Calculated properties

According to r2SCAN+rVV10, Ga2Te2Se (110) (space group Cc) (terminated by a half-occupied layer of Ga over Te) has a mean surface energy of 0.51 J/m² and a mean tensile surface stress averaged over directions of 0.1 N/m.